* a-Si0.632N0.368:H (32 at.% H, ρ = 2.305 g/cm³): r2SCAN+rVV10 (remark: a learned potential made the glass) elastic modulus 109 GPa, average distance between bonded atoms 1.924 Å, formation energy -0.389 eV atom⁻¹, pressure 2.6 GPa
* amorphous Hf59Si22Ta13La6 oxide: r2SCAN (remark: a learned potential made the glass) zero-frequency dielectric constant 15.1